When a Ga atom (bonded to 5 O; 3.55 Å from the defect) at interstitial H (charge -1; as a hydroxyl; nearest metals Zn at 2.3 Å, Zn at 2.6 Å, Zn at 2.6 Å, In at 2.7 Å and Zn at 2.9 Å) in non-crystalline InGaZnO4 formed by cooling at 3 kelvin per picosecond is calculated with DFT-r2SCAN (remark: not checked against measurements; a learned potential made the glass; metals trap two of the electrons, and in HSE06 such forms are almost never as stable as charge +1; includes a lasting rearrangement of the glass; without the cell's charged background, about 0.2 eV higher per unit of positive charge; with the core hole its sign may differ), the Ga 1s binding energy shift in the initial-state approximation, relative to the Ga mean in the pristine film is -0.02 eV and the initial-state Ga 1s core-level shift (CLS) from the same atom's binding energy in the pristine structure is 0.10 eV.